| formula | system | method | remark | result |
|---|---|---|---|---|
| amorphous Si$_2$N$_2$O with surface concentrations [NH$_2$] = 1.7 nm⁻², [OH] = 3.4 nm⁻² and [NH] = 3.4 nm⁻² | etch step (*NH)2(*O)SiF + HCl(g) → (*NH)2SiClF + *OH (HCl breaking the Si-O back bond), Si center with initial d(Si–F) = 1.59 Å, d(Si–O) = 1.64 Å and d(Si–N) = 1.69, 1.71 Å, breaking the 1.64 Å bond, cell area 1.18 nm² | transition-state theory on rev-vdW-DF2//r2SCAN+rVV10 | r2SCAN+rVV10 missed its lab check on barriers; a higher saddle may lie on the way; a proton is already shared or passed in the adsorbed state; its edge-sharing tetrahedra may be unusually reactive; one patch of a glass that a learned potential made; one site of one small amorphous model; the surface is metastable, as it has a lower form | log₁₀ of the surface reaction rate constant k (s⁻¹) from the adsorbed state at 25 °C -17.5; log₁₀ of the surface reaction rate constant k (s⁻¹) from the adsorbed state at 250 °C -4.4; log₁₀ of the surface reaction rate constant k (s⁻¹) from the adsorbed state at 600 °C 2.7 |
| clean Si(001)-2×1 | reaction B(CH3)3(g) → B(CH3)2* + CH3* (dissociative adsorption; the two halves go to the two atoms of one dimer) at whichever two nearby dimer atoms give the lowest path (bare Si and bare Si), 2.36 nm² cell | transition-state theory on HSE06-D3(BJ)//r2SCAN+rVV10 | r2SCAN+rVV10 missed its lab check on barriers | log10 k for the surface reaction of the adsorbed reactant (k in s⁻¹, 800 °C) 11.2; log10 k for the surface reaction of the adsorbed reactant (k in s⁻¹, 1000 °C) 11.3 |
| α-quartz SiO2(0001) with 9.7 geminal silanols per nm² | etch step (*O)2SiF(OH) + HF(g) + H2O(g) → (*O)2SiF2 + H2O(g) + H2O(g) (HF replacing OH, with H2O as the proton's relay), 1.44 nm² cell | transition-state theory on RPBE//r2SCAN+rVV10 | r2SCAN+rVV10 missed its lab check on barriers | log₁₀ of the surface reaction rate constant k (s⁻¹) from the adsorbed state at 25 °C -7.8; log₁₀ of the surface reaction rate constant k (s⁻¹) from the adsorbed state at 250 °C 0.9; log₁₀ of the surface reaction rate constant k (s⁻¹) from the adsorbed state at 600 °C 5.5 |
| otherwise H-covered Si(001)-2×1, with its top layer of Ge | reaction Ga(C2H5)2* → GaH(C2H5)* + C2H4(g) (β-hydride elimination; the group's β H atom goes to the Ga atom that bore the alkyl) at the two atoms of one dimer (Ge-Ga(C2H5)2 and Ge-H), 2.36 nm² cell | transition-state theory on HSE06-D3(BJ)//r2SCAN+rVV10 | not checked against measurements; the products lie above the transition state | log₁₀(k/s⁻¹) for barrier crossing at 400 °C 2.1; log₁₀(k/s⁻¹) for barrier crossing at 600 °C 4.4; log₁₀(k/s⁻¹) for barrier crossing at 800 °C 5.9; log₁₀(k/s⁻¹) for barrier crossing at 1000 °C 6.9 |
| bare W(110) | reaction F* + SiMe3* → SiMe3F (ligand's removal by a reducing agent's fragment; following SiMe3F → SiMe3* + F*; the grafted Si is bonded to three W of the surface), 1.13 nm² cell | transition-state theory on rev-vdW-DF2//r2SCAN+rVV10 | not checked against measurements; the products lie above the transition state | log10 of the rate constant in s⁻¹ at 100 °C 3.2; log10 of the rate constant in s⁻¹ at 200 °C 5.3; log10 of the rate constant in s⁻¹ at 300 °C 6.7; log10 of the rate constant in s⁻¹ at 400 °C 7.6 |
| β-Si$_3$N$_4$(10$\bar{1}$0) slab capped with 4.5 NH$_2$/nm² and 4.5 NH/nm² | etch step (*N)2SiF2 + HF(g) + H2O(g) → (*N)SiF3 + *NH + H2O(g) (HF breaking the Si-N back bond, with H2O as the proton's relay; once the site has reacted with 1 HF), simulation box with 1.32 nm² in-plane area | transition-state theory on RPBE//r2SCAN+rVV10 | r2SCAN+rVV10 missed its lab check on barriers; a lower path may exist | log₁₀ of the surface reaction rate constant k (s⁻¹) from the adsorbed state at 25 °C -23.4; log₁₀ of the surface reaction rate constant k (s⁻¹) from the adsorbed state at 250 °C -7.8; log₁₀ of the surface reaction rate constant k (s⁻¹) from the adsorbed state at 600 °C 0.4 |
| hydroxylated β-Ga2O3(010), with 5.8 terminal OH and 5.8 bridging OH per nm² | reaction O-H* + In(NMe2)3 → O-In(NMe2)2* + HNMe2 (first ligand exchange), 1.37 nm² cell | transition-state theory on ωB97M-V//r2SCAN+rVV10 | r2SCAN+rVV10 missed its lab check on barriers; a barrierless path may exist; a more strongly bound state lies off this path | log10 k (s⁻¹) for barrier crossing from the adsorbed state, 100 °C 9.1; log10 k (s⁻¹) for barrier crossing from the adsorbed state, 200 °C 10.0; log10 k (s⁻¹) for barrier crossing from the adsorbed state, 300 °C 10.6; log10 k (s⁻¹) for barrier crossing from the adsorbed state, 400 °C 11.0 |
| fluorinated In$_2$O$_3$(111) surface of the bixbyite phase at a F coverage of 3.4 nm⁻² | ligand transfer F* + HCl → Cl* + HF, which hands Cl to a top In atom (originally bonded to 3 O and 3 F), periodic surface cell, 1.78 nm² in area | transition-state theory on rev-vdW-DF2//r2SCAN+rVV10 | r2SCAN+rVV10 missed its lab check on barriers; a barrierless path may exist; the reagent may bind far more strongly at the surface's O | log10 k (k in s⁻¹) at 150 °C, starting from the adsorbed state 7.2 |